Calculated properties

| Formula | System | Functional | Remark | Result |
|---|---|---|---|---|
| Ru(0001) slab carrying a complete H adlayer in the fcc hollows | reaction MoO2Cl2 → MoOCl2* + O*, 1.01 nm² periodic slab, gas held at 10 Pa | transition-state theory on rev-vdW-DF2//r2SCAN+rVV10 | this method missed its lab check on sticking probabilities; another reaction may be faster | log10 of the first-order rate constant for reaction of the adsorbed species, in s⁻¹, at 250 °C 1.5 |
| Si(100)-(2×1), with one H on each dimer atom | reaction Si-H* + Ru(EtCp)2 → Si-Ru(EtCp)* + EtCpH (Ru(EtCp)2 = bis(ethylcyclopentadienyl)ruthenium) at a full inhibitor layer of butylphosphonic acid (bound by BuPO3H2 + H* → PC4H10O3* + H2; 5.1 per nm²), less one molecule per cell,, 1.18 nm² cell, gas at 10 Pa | transition-state theory on rev-vdW-DF2//r2SCAN+rVV10 | not checked against measurements; a structure isn't fully relaxed; a surface atom is drawn up, over an unknown barrier; from a constrained structure, not a true saddle; its electronic state is in doubt; other bonds change too; with estimated vibrations | log10 of the first-order rate constant for reaction of the adsorbed species, in s⁻¹, at 250 °C -50.1 |
| amorphous Si3N4 with 4.3 NH2 and 4.3 NH per nm² | reaction [C7H5O2]* + Ru(EtCp)2 → EtCp* + [C7H5O2]Ru(EtCp) (Ru(EtCp)2 = bis(ethylcyclopentadienyl)ruthenium) at a full inhibitor layer of benzoic acid (bound by PhCOOH + NH2* → C7H5O2* + NH3; 4.3 per nm²), 1.16 nm² cell, gas at 10 Pa | transition-state theory on optB88-vdW//r2SCAN+rVV10 | not checked against measurements; from a constrained structure, not a true saddle; its edge-sharing tetrahedra may be unusually reactive; one patch of a glass that a learned potential made; the slab has a lower form; with estimated vibrations | log10 of the first-order rate constant for reaction of the adsorbed species, in s⁻¹, at 250 °C -92.0 |
| amorphous HfO2 with 6.7 OH per nm² | reaction HfCl4 → HfCl3* + Cl* at a full inhibitor layer of 3-hexyne (bound by hexyne + H* → C6H11*; 2.5 per nm²), 1.19 nm² cell, gas at 10 Pa | transition-state theory on ωB97M-V//r2SCAN+rVV10 | not checked against measurements; a lower path may exist; from a constrained structure, not a true saddle; includes a rearrangement of the surface; one patch of a glass that a learned potential made; the top may be a constrained point on the way into the layer; with estimated vibrations | log10 of the first-order rate constant for reaction of the adsorbed species, in s⁻¹, at 250 °C -6.3 |
| amorphous SiO₂ with 4.1×10¹⁴ OH/cm² | reaction nPrCOOH → C4H7O2* + H* (by O-H scission, opening one of the surface's Si-O bonds; nPrCOOH = butanoic acid), 1.45 nm² periodic slab, gas held at 10 Pa | transition-state theory on HSE06-D3(BJ)//r2SCAN+rVV10 | r2SCAN+rVV10 missed its lab check on sticking probabilities; one patch of a glass that a learned potential made; the slab has a lower form; with estimated vibrations | log10 of the first-order rate constant for reaction of the adsorbed species, in s⁻¹, at 250 °C 0.7 |
| bare Cu(111) | reaction [C4H9S]* + SiH3(NiPr2) → NiPr2* + [C4H9S]SiH3 (SiH3(NiPr2) = (diisopropylamino)silane) at a full inhibitor layer of butanethiol (bound by BuSH → C4H9S* + ½ H2; 6.1 per nm²), less one molecule per cell,, 1.48 nm² cell, gas at 10 Pa | transition-state theory on rev-vdW-DF2//r2SCAN+rVV10 | not checked against measurements; a surface atom is drawn up, over an unknown barrier; from a constrained structure, not a true saddle; with estimated vibrations | log10 of the first-order rate constant for reaction of the adsorbed species, in s⁻¹, at 250 °C -20.5 |
| bare TiN(100) | reaction Ru(PhEt)(Et-chd) → Ru(PhEt)* + Et-chd* (Ru(PhEt)(Et-chd) = (1-ethyl-1,4-cyclohexadiene)(ethylbenzene)ruthenium) at a full inhibitor layer of aniline (bound by aniline → C6H6N* + ½ H2; 4.5 per nm²), less one molecule per cell,, 1.78 nm² cell, gas at 10 Pa | transition-state theory on optB88-vdW//r2SCAN+rVV10 | not checked against measurements; a higher saddle may lie on the way; from a constrained structure, not a true saddle; its electronic state is in doubt; with estimated vibrations | log10 of the first-order rate constant for reaction of the adsorbed species, in s⁻¹, at 250 °C -10.4 |
| wurtzite CoO(0001) with 5.7 bridging OH per nm² (a model of cobalt's native oxide) | reaction [C5H7O2]* + Ru(tmm)(CO)3 → [C5H7O2]Ru(tmm)(CO)2* + CO (Ru(tmm)(CO)3 = tricarbonyl(trimethylenemethane)ruthenium) at a full inhibitor layer of acetylacetone (enol) (bound by Hacac + OH* → C5H7O2* + H2O; 2.8 per nm²), less one molecule per cell,, 1.40 nm² cell, gas at 10 Pa | transition-state theory on rev-vdW-DF2//r2SCAN+rVV10 | not checked against measurements; a higher saddle may lie on the way; this method nearly closes the oxide's gap; with estimated vibrations | log10 of the first-order rate constant for reaction of the adsorbed species, in s⁻¹, at 250 °C -12.0 |
| amorphous Ta₂O₅ with 4.7×10¹⁴ OH/cm² | reaction Hf(OtBu)4 → Hf(OtBu)3* + OtBu* (Hf(OtBu)4 = tetrakis(tert-butoxo)hafnium), 1.27 nm² periodic slab, gas held at 10 Pa | transition-state theory on rev-vdW-DF2//r2SCAN+rVV10 | this method missed its lab check on sticking probabilities; crowded by its periodic images; one patch of a glass that a learned potential made; the slab has a lower form; with estimated vibrations | log10 of the first-order rate constant for reaction of the adsorbed species, in s⁻¹, at 250 °C 3.8 |
| amorphous InGaZnO4 with 6.9 OH per nm² | reaction Ru(EtCp)2 → Ru(EtCp)* + EtCp* (Ru(EtCp)2 = bis(ethylcyclopentadienyl)ruthenium), 1.16 nm² cell, gas at 10 Pa | transition-state theory on HSE06-D3(BJ)//r2SCAN+rVV10 | r2SCAN+rVV10 missed its lab check on sticking probabilities; crowded by its periodic images; one patch of a glass that a learned potential made; the saddle covers only part of the step; the slab has a lower form; with estimated vibrations | log10 of the first-order rate constant for reaction of the adsorbed species, in s⁻¹, at 250 °C -11.0 |
| clean TiSi₂(001) with the C54 structure | reaction [C6H6N]* + Ru(tmm)(CO)3 → [C6H6N]Ru(tmm)(CO)2* + CO (Ru(tmm)(CO)3 = tricarbonyl(trimethylenemethane)ruthenium) at a full inhibitor layer of aniline (bound by aniline → C6H6N* + H*; 4.5 per nm²), less one molecule per cell,, 1.57 nm² periodic slab, gas held at 10 Pa | transition-state theory on rev-vdW-DF2//r2SCAN+rVV10 | not checked against measurements; from a constrained structure, not a true saddle; the slab has a lower form; with estimated vibrations | log10 of the first-order rate constant for reaction of the adsorbed species, in s⁻¹, at 250 °C -21.0 |
| amorphous Al₂O₃ with 7.2×10¹⁴ OH/cm² | reaction O-H* + RuCpEt(CO)2 → O-Ru(C5H5)(CO)2* + C2H6 (RuCpEt(CO)2 = dicarbonyl(cyclopentadienyl)(ethyl)ruthenium), 1.11 nm² periodic slab, gas held at 10 Pa | transition-state theory on rev-vdW-DF2//r2SCAN+rVV10 | this method missed its lab check on sticking probabilities; includes a surface proton's move; one patch of a glass that a learned potential made; the saddle may be that of another motion; the slab has a lower form; with estimated vibrations | log10 of the first-order rate constant for reaction of the adsorbed species, in s⁻¹, at 250 °C -2.8 |
| hydroxylated monoclinic ZrO2(-111), with 4.5 bridging OH per nm² | reaction [C2H3O2]* + Ru(tmm)(CO)3 → [C2H3O2]Ru(tmm)(CO)2* + CO (Ru(tmm)(CO)3 = tricarbonyl(trimethylenemethane)ruthenium) at a full inhibitor layer of acetic acid (bound by AcOH + OH* → C2H3O2* + H2O; 4.5 per nm²), less one molecule per cell,, 1.33 nm² cell, gas at 10 Pa | transition-state theory on rev-vdW-DF2//r2SCAN+rVV10 | not checked against measurements; an unconfirmed saddle; with estimated vibrations | log10 of the first-order rate constant for reaction of the adsorbed species, in s⁻¹, at 250 °C -6.2 |
| amorphous Si₂N₂O surface terminated with 1.7 NH₂, 3.4 OH and 3.4 NH groups per nm² | reaction N-H* + SiH4 → N-SiH3* + H2, 1.18 nm² periodic slab, gas held at 10 Pa | transition-state theory on HSE06-D3(BJ)//r2SCAN+rVV10 | r2SCAN+rVV10 missed its lab check on sticking probabilities; its edge-sharing tetrahedra may be unusually reactive; one patch of a glass that a learned potential made; the slab has a lower form; with estimated vibrations | log10 of the first-order rate constant for reaction of the adsorbed species, in s⁻¹, at 250 °C -2.9 |
| Cu2O(100) with 5.6 bridging OH per nm² (a model of copper's native oxide) | reaction O-H* + RuCp2 → O-Ru(C5H5)* + CpH (RuCp2 = bis(cyclopentadienyl)ruthenium), 1.43 nm² cell, gas at 10 Pa | transition-state theory on optB88-vdW//r2SCAN+rVV10 | r2SCAN+rVV10 missed its lab check on sticking probabilities; with estimated vibrations | log10 of the first-order rate constant for reaction of the adsorbed species, in s⁻¹, at 250 °C -5.2 |
| bare Mo(110) | reaction MoO2Br2 → MoO2Br2* (between the inhibitors) at a full inhibitor layer of bis(dimethylamino)dimethylsilane (bound by SiMe2(NMe2)2 → SiC6H17N2* + ½ H2; 2.0 per nm²), 1.54 nm² cell, gas at 10 Pa | transition-state theory on optB88-vdW//r2SCAN+rVV10 | not checked against measurements; from a constrained structure, not a true saddle; the adsorbed precursor is ionized, so this holds only at about one per cell; the inhibitors move aside, over an unknown barrier; the top may be a constrained point on the way into the layer; with estimated vibrations | log10 of the first-order rate constant for reaction of the adsorbed species, in s⁻¹, at 400 °C 10.1 |
| pristine W(110) | reaction [C2H3O2]* + MoCp2H2 → H* + [C2H3O2]MoH(C5H5)2* (MoCp2H2 = bis(cyclopentadienyl)dihydridomolybdenum) at a full inhibitor layer of acetic acid (bound by AcOH → C2H3O2* + ½ H2; 7.4 per nm²), 1.48 nm² periodic slab, gas held at 10 Pa | transition-state theory on optB88-vdW//r2SCAN+rVV10 | not checked against measurements; from a constrained structure, not a true saddle; with estimated vibrations | log10 of the first-order rate constant for reaction of the adsorbed species, in s⁻¹, at 250 °C -73.5 |
| Cl/Si₀.₅Ge₀.₅(100)-(2×1) (two Cl per dimer, one on each atom) | reaction AsH3 → AsH2* + H*, 1.22 nm² periodic slab, gas held at 10 Pa | transition-state theory on ωB97M-V//r2SCAN+rVV10 | r2SCAN+rVV10 missed its lab check on sticking probabilities; one random arrangement of the alloy; with estimated vibrations | log10 of the first-order rate constant for reaction of the adsorbed species, in s⁻¹, at 250 °C -6.3 |
| disordered RuO2 layer on Ru(0001), with 3.8 OH per nm² (a model of ruthenium's native oxide) | reaction [C6H6N]* + Ru(tmm)(CO)3 → [C6H6N]Ru(tmm)(CO)2* + CO (Ru(tmm)(CO)3 = tricarbonyl(trimethylenemethane)ruthenium) at a full inhibitor layer of aniline (bound by aniline + OH* → C6H6N* + H2O; 3.8 per nm²), less one molecule per cell,, 1.57 nm² cell, gas at 10 Pa | transition-state theory on rev-vdW-DF2//r2SCAN+rVV10 | not checked against measurements; a spectator ligand has slipped on or left its metal; from a constrained structure, not a true saddle; its electronic state is in doubt; one patch of a glass that a learned potential made; the true top may be higher; with estimated vibrations | log10 of the first-order rate constant for reaction of the adsorbed species, in s⁻¹, at 250 °C -14.4 |
| AlN(0001), with NH2 on three in four of the top Al atoms and NH3 on the rest, carrying the product of Mo(CO)6 → Mo(CO)5* + CO | reaction Mo(CO)5* + H2 → Mo(CO)4(H2)* + CO, 1.00 nm² periodic slab, gas held at 10 Pa | transition-state theory on optB88-vdW//r2SCAN+rVV10 | not checked against measurements; a lower path may exist; the ligand could probably leave far faster unaided; the polar slab has an unscreened field; the saddle may be that of another motion | log10 of the first-order rate constant for reaction of the adsorbed species, in s⁻¹, at 250 °C 0.8 |